[DFT-LDA] Sn5ZnMg2O8 (Pmm2, orthorhombic) (remark: doubtful: it includes the strain energy of another functional's geometry): enthalpy of mixing ΔH_mix from the P4mm end members Mg3Sn5O8 and Zn3Sn5O8 = 0.313 meV/atom